DFT results

## Mg₅Se₂Te₄Zn [P3m1]
DFT-PBEsol results
bulk elastic modulus: 41 GPa

## C₂MgN₂S₂ [P2₁/c], using the C₂HgN₂S₂ cell parameters
HSE06+D3(BJ) results
lowest ω_opt(Γ) (< 0 if imaginary): -45.12 cm^-1

## In2S2Se [Imm2]
hybrid DFT (HSE06) results
calculated E_g (direct): 1.296 eV
hole effective mass (harmonic mean over directions): 0.978 m_e

## SbNTe [P21/c]
rVV10 results
crystal density: 4.224 g/cm3
mean nearest-neighbour distance: 2.241 Å
a: 8.758 Å
unit-cell parameter b: 4.809 Å
unit-cell edge length c: 9.933 Å
β (conventional cell): 98.16 deg

## AlB₂Ga₂N₅ [Imm2]
r²SCAN+rVV10 results
remark: doubtful
hole effective mass (harmonic mean over directions): 0.788 m_e

## monoclinic gadolinium sesquioxide
PBEsol+SOC results
highest spin magnetic moment among all atomic sites: 6.741 μ_B
maximum absolute m_orb over all atomic sites: 0.016 μ_B

## Ca₃CuFe₂O₆ [C2/m]
DFT (LDA) results
remark: doubtful: it includes the strain energy of another functional's geometry
formation enthalpy: -2.27 eV per atom

## Hf₆SSe₅ [P6̄2m]
LAK results
remark: doubtful: it includes the strain energy of another functional's geometry
formation enthalpy: -1.05 eV per atom